| compound | symmetry | case | theory | remark | result |
|---|---|---|---|---|---|
| clean InP(110) slab | - | band of the rock of CH3 bonded to Si (mixed with the antisymmetric Si-C stretch of CH3 bonded to Si; the 4th highest in wavenumber of 4 such; 2 modes per cell) at the reacting site after the step SiMe3(NMe2) → SiMe3* + NMe2*, computational cell 1.5 nm² in area | r2SCAN+rVV10 | not checked against measurements; the product may have lower forms | IR intensity per cell with the field normal to the surface 0.1 km/mol |
| β-trisilicon tetranitride | P63/m, no. 176 | substitutional Ge impurity at the Si site adjacent to a missing N atom (GeSi–VN), charge-state-specific ground-state geometry | r2SCAN meta-GGA | not checked against measurements | lowest principal elastic dipole moment at charge +1 and EF = Ev (positive sign: defect expands the lattice) -7.6 eV; median eigenvalue of Pij for q = +1 and EF = Ev (positive = lattice expansion) 1.0 eV; maximum eigenvalue of the elastic dipole tensor Pij for q = +1 and EF = E_VBM (positive = expansive) 15.1 eV |
| fluorinated monoclinic HfO2(-111) surface (18.3 F/nm²) | - | S atom (bonded to H and C, and to Hf of the surface) of intact adsorbed MeSH, adsorbate coverage of 0.76 per nm² | HSE06 ΔSCF on r2SCAN+rVV10 geometries | not checked against measurements; the surface is metastable, as it has a lower form; a bond of the surface opens | core-level S 2p3/2 binding-energy shift (relative to S bonded to H and C in gaseous MeSH) 0.62 eV |
| diamond cubic elemental silicon | Fd-3m, no. 227 | substitutional Zn dopant adjacent to a substitutional Zn dopant (ZnSi–ZnSi), M_tot = 1 μ_B at q = -1, M_tot = 0 μ_B at q = -2 | r2SCAN meta-GGA | depends on the cell's size; such values missed their lab check | photoluminescence linewidth at 0 K for recombination of a conduction-band electron with the defect in charge state -1 0.06 eV; emission linewidth at 0 K for hole capture by the -2 charge state 0.05 eV |
| Ir | Fm-3m | dissolved Cd | optB86b-vdW on r2SCAN geometries | the same calculation in r2SCAN missed its lab check on differences between solutes | Q_vac (equilibrium, from the most stable site) 4.02 eV |
| diffusion of the pair of substitutional P and a vacancy on Ni sites along the Σ7 (321)[-111] symmetric tilt grain boundary in CsCl-type NiAl | - | - | DFT (PBEsol) | not checked against measurements | defect formation energy at the boundary minus that of the same defect in bulk NiAl -1.42 eV |
| one Ni adatom at the triangular-microfaceted B step of the Zn(0001) surface | - | - | r2SCAN+rVV10 | this method missed its lab check on metal adatoms; a lower site may have been missed; the adatom is metastable, as it's lower once it enters or rearranges the surface | adsorption energy at the step foot, relative to the free atom (negative = bound) -4.053 eV |
| LaF3(0001) slab | - | ligand transfer F* + Al(C2H5)3 → C2H5* + AlF(C2H5)2, which hands C2H5 to a top La atom (originally bonded to 9 F), periodic surface cell, 1.33 nm² in area | ωB97M-V//r2SCAN+rVV10 | r2SCAN+rVV10 missed its lab check on barriers; a higher saddle may lie on the way; a lower path may exist | activation energy from the adsorbed state 1.61 eV; ΔETS (relative to the separated reactants) -0.10 eV; transition-state energy relative to the adsorbed products 0.31 eV; overall activation barrier including product desorption (maximum energy increase from any state to a subsequent one) 2.54 eV |
| amorphous gallium zinc oxide (Ga:Zn = 1:2 in atomic ratio) with interstitial fluorine | - | site where it relaxes to a fluoride ion in the -1 charge state, d(F–Ga) = 1.96 Å, d(F–Zn) = 2.05, 2.42 Å, EF = EC, μ_F = ½E(F2) | HSE06 (relaxed in HSE06) | a learned potential made the glass; not checked against measurements; one site in one model | energy of formation for charge state -1 -3.23 eV |
| single Co atom adsorbed on a pseudomorphic Ag bilayer on Ru(0001) | - | - | r2SCAN+rVV10 | a lower site may have been missed; the added element's arrangement is assumed | dTS(ad–Ag), shortest, lowest-barrier hop 2.50 Å; vertical distance above the clean surface's outermost atom at the saddle of the minimum-barrier hop 1.92 Å; Bader charge at the saddle point for the most favorable hop 0.25 e; abs(ms) of the adatom from Hirshfeld partitioning, saddle point of the lowest-barrier hop 2.12 μB |
| the aqueous cleavage of the Si-N bond of Si(NHSiH3)2(NH2)-NH2 (a cluster model of silicon nitride) by HF2⁻ with NH4⁺ | - | 3 further explicit waters, etchant at 1 mol/L, its parts already together, associative path | ωB97M-V/SMD//B3LYP-D4 | this method missed its lab check | electronic energy change on forming the reactant complex from the isolated reactants -58.2 kJ mol⁻¹; Eel(TS1, Si-F formation) − Eel(separated reactants) -53.8 kJ mol⁻¹; electronic energy of INT (adduct) relative to infinitely separated reactants -116.2 kJ mol⁻¹; electronic energy ΔE of the second TS (rupture of the Si–N bond) measured from the separated reactants -80.1 kJ mol⁻¹; electronic energy of the post-reaction complex with respect to the separated reactants -140.9 kJ mol⁻¹ |
| Ga-Zn-O in the amorphous phase (Ga:Zn at. ratio 1:5) | - | Zn atom (with a share of the trapped electrons; neighbours O at 2.05, 2.06 and 2.14 Å; nearest metal Zn at 2.42 Å; 3.67 Å from the defect) at interstitial H (charge -1; as a hydroxyl; nearest metals Zn at 2.3 Å, Zn at 2.3 Å, Zn at 2.4 Å, Zn at 2.6 Å and Zn at 2.9 Å) | r2SCAN meta-GGA | such values missed their lab check; a learned potential made the glass; it may ionize in a larger cell; metals trap two of the electrons, and in HSE06 such forms are almost never as stable as charge +1; includes a lasting rearrangement of the glass | C_Q(⁶⁷Zn) 34.1 MHz; asymmetry parameter of the nuclear quadrupole interaction 0.05 |
| substitutional N on an O site near the amorphous Al2O3/amorphous In3GaZn2O8 interface | - | d = 6.9 Å from interface 1 into a-In3GaZn2O8, first shell 1 Ga / 1 In / 2 Zn | HSE06 hybrid DFT | one site in one model; includes a wider rearrangement of the stack; not converged with the cell's size; this method missed its lab check | defect effective U parameter centered on charge state +2 0.09 eV; defect effective U parameter centered on charge state +1 0.22 eV; defect effective U parameter centered on charge state 0 -1.14 eV |
| wurtzite gallium(III) nitride | - | substitutional F impurity at the N site adjacent to a substitutional Mn impurity at the Ga site (FN–MnGa), charge +1, spin 5/2, about Cs symmetry, nucleus: Ga with 4 N at 1.90 to 1.96 Å, 3.24 Å from the atom with the most spin | HSE06 hybrid DFT | the isotropic part lacks core polarization | isotropic hf interaction constant a of ⁶⁹Ga 9.31 MHz; ⁶⁹Ga anisotropic hyperfine parameter b (A∥ = a + 2b) 0.75 MHz |
| Al(hfac)(CH3)2 adsorbed on Al/Cu-terminated η2-CuAl(001) (axes b < c < a) | - | hfac: hexafluoroacetylacetonate | rev-vdW-DF2 | this method missed its lab check | E_ads (negative if bound) -2.78 eV; ΔE_form, energy zero set by solid Al and CH4, H2O, HF and H2 gases 6.38 eV |
| zinc-blende gallium(III) phosphide | F-43m, no. 216 | substitutional Os impurity at the Ga site (OsGa), M_tot = 1 μ_B at q = 0, M_tot = 2 μ_B at q = -1 | HSE06 hybrid DFT | the spin is unsure; such barriers missed their lab check, and real ones can be far lower | Marcus-theory energy barrier to electron capture, initial charge 0 0.45 eV |